K₂CaZnBi₂ in Ibam, no. 72 / r²SCAN+rVV10 / computed band gap: 0.94 eV
VCrFeAl in F-43m, no. 216 / HSE06 / computed band gap: 0.00 eV